First-principles data

Within r2SCAN+rVV10, amorphous Zr46Y20Si19Hf15 oxide (remark: a learned potential made the glass) is found to have a material density of 5.526 g/cm³, a Young's modulus of 119 GPa, a mean cation coordination number of 6.00, a mean bond length of 2.103 Å and an energy of formation of -3.58 eV atom⁻¹.